Simulation summary

With B3LYP, we obtain for tetragonal MgBeSn<sub>2</sub>P<sub>4</sub> (No. 82) an atomic volume of 23.0 A^3/atom.